Computed values

At the rev-vdW-DF2 level, the reaction Ru(EtCp)2* → Ru(cyclo[C(CHCH3)CHCHCHCH])(EtCp)* + H* on Ru(0001) precovered with 3.8 NH per nm² (A = 1.59 nm²) (remark: this method missed its lab check on clean surfaces' barriers; any barrier to entering the layer is left out) shows a transition-state energy relative to the gas-phase reactant of -0.35 eV.
According to rev-vdW-DF2, *HCOOH → *HCOO + *H on Mo(110) predosed with fluorine to 7.1 atoms nm⁻² (A = 1.12 nm²) (remark: this method missed its lab check on clean surfaces' barriers; the layer rearranges into a higher form than its reference, and a lower one may exist; any barrier to entering the layer is left out; further bonds break past the saddle) has a transition-state energy relative to the gas-phase reactant of -0.64 eV.